Formula, Case, Method, Remark, Result
"P21/c ZrO2 with 18.8% of the cations replaced by Tb, charge-balanced by O vacancies at 4.69% site concentration", "stress-free, one quasi-random Zr26Tb6O61 cell", DFT-HSE06, not checked against measurements, shortest edge of the pseudocubic cell 5.224 Å; middle edge of the pseudocubic cell 5.237 Å; longest edge of the pseudocubic cell 5.362 Å
polar Pca2₁ phase of Hf0.25Zr0.75O2 with 6.25 cat.% Ca and compensating vacancies on 3.12% of O sites, "stress-free, one quasi-random Zr23Hf7Ca2O62 cell, uniform polarization reversal with the polar and spacer layers swapping roles", DFT (LDA), the same calculation in r2SCAN+rVV10 missed its lab check; real films switch at far lower fields, intrinsic coercive field from the path's steepest slope (forward) 10.8 MV/cm; intrinsic coercive field from the path's steepest slope (backward) 4.8 MV/cm
reaction MoCp2* → Mo(cyclo[CCHCHCHCH])(Cp)* + H* on Si-terminated hexagonal MoSi2(10-11), -, optB88-vdW//rev-vdW-DF2, this method puts whole depositions too far uphill; the surface itself rearranges, reaction energy (each species adsorbed separately) -0.28 eV
reactant complex of the gas-phase oxidative addition Ir(C2H4)(acac) + CH3CH2I → Ir(C2H4)(C2H5)(acac)I, singlet; acac: acetylacetonate, PBE0-D3(BJ)//ωB97X-D3(BJ), not checked against measurements, enthalpy at 298 K relative to the separated reactants -140.3 kJ/mol
amorphous SiO2 with an OH coverage of 4.1 nm⁻², "etch step (*O)2Si(OH)2 + HF(g) + HF(g) → (*O)SiF(OH)2 + *OH + HF(g) (HF breaking the Si-O back bond, with a second HF as the proton's relay), at a site where one Si atom starts bonded to O at 1.60, O at 1.63, O at 1.64, O at 1.64 Å, 1.45 nm² cell", r2SCAN+rVV10, "not checked against measurements; one patch of a glass that a learned potential made; one site of one small amorphous model; the surface is metastable, as it has a lower form", "co-adsorption energy of both molecules before reaction (negative if bound) -1.47 eV; reaction energy (from the separated reactants to the separated products) -0.45 eV; reaction energy (from the separated reactants to the separated products, at the best site found) -0.83 eV; reaction energy (from the separated reactants to the adsorbed products, before desorption) -0.78 eV"
surface-fluorinated rutile-type SnO2(110) with an areal F density of 9.3 nm⁻², "ligand transfer F* + Hhfac → hfac* + HF, which hands hfac to a top Sn atom (originally bonded to 5 O and 1 F), 1.29 nm² cell", RPBE//r2SCAN+rVV10, not checked against measurements; sensitive to the slab's thickness, "adsorption energy before reaction (negative if bound) 0.35 eV; reaction energy (from the separated reactants to the adsorbed products, before desorption) 1.52 eV; reaction energy (from the separated reactants to the separated products, in the surface's lowest form found) 1.44 eV"
tetragonal (P42/nmc) HfO2 with La on 6.25% of the cation sites and V on 6.25% of the cation sites, "stress-free, one quasi-random Hf28La2V2O64 cell", DFT-r2SCAN, "not checked against measurements; the tetragonal cell is distorted, and is tetragonal only on average; the cell is held, and may deform if free", mean optical permittivity 4.81
H-terminated Ge(001)-(2×1), "reaction SiCl4(g) + H* → SiCl3* + HCl(g) (exchange with a surface group; the two bonds swap partners) at a surface Sn atom next to Ge, 2.56 nm² cell", RPBE//r2SCAN+rVV10, not checked against measurements, reaction energy (from the separated reactants to the separated products) 0.54 eV
zircon (ZrSiO4), Cr replacing Si (Cr_Si), DFT-HSE06, this method missed its lab check on levels, emission width at 300 K (hole capture at charge -1) 0.80 eV
amorphous form of In2O3, "In atom (bonded to 5 O; 3.37 Å from the defect) at an O vacancy (charge +2; the missing O was bonded to 3 In; nearest metals In at 2.3 Å, In at 2.4 Å, In at 3.3 Å, In at 3.4 Å and In at 4.0 Å)", DFT-r2SCAN, "such values missed their lab check, which had only other elements; a learned potential made the glass; includes a lasting rearrangement of the glass", quadrupole coupling C_Q of ¹¹⁵In 185 MHz; field-gradient asymmetry η 0.59
amorphous Si3N4 with 4.3 F and 4.3 NH per nm², "W atom (bonded to 6 F, and to N of the surface) of intact adsorbed WF6, coverage 0.86 per nm²", HSE06 ΔSCF on r2SCAN+rVV10 geometries, "not checked against measurements; one small patch, and a learned potential made the glass; the surface is metastable, as it has a lower form; at best metastable, as a reacted form is lower; less sure, as electrons probably drifted into a level that the hole pulls down; less sure for a transition metal in a compound", core-level W 4f7/2 binding-energy shift (relative to W bonded to 6 F in gaseous WF6) -3.26 eV
amorphous InZnO_x (In/Zn = 1/3), "O atom (bonded to 4 Zn; 3.71 Å from the defect) at two interstitial H from a split H2 (charge 0; as one H on metal and a hydroxyl; the metals nearest to either H are Zn at 1.6 Å, Zn at 1.7 Å, Zn at 2.5 Å, Zn at 2.5 Å and In at 2.7 Å)", DFT-r2SCAN, not checked against measurements; a learned potential made the glass; includes a lasting rearrangement of the glass; with the core hole its sign may differ, initial-state O 1s binding-energy shift (relative to its element's mean in the defect-free film) -0.32 eV; initial-state O 1s binding-energy shift (relative to the same atom without the defect) 0.09 eV